Simulation summary

a bilayer of MoSSe (Se-Mo-S from the bottom) on MoSSe (S-Mo-Se from the bottom) in AbA AbA stacking, at +2% biaxial strain, sites lettered from the bottom, anions in capitals
functional: HSE06-D3(BJ) on r²SCAN+rVV10 geometries
remark: not checked against measurements; sensitive to the layer spacing, which this method didn't relax
energy relative to AbA BcB stacking: 129.85 meV per unit cell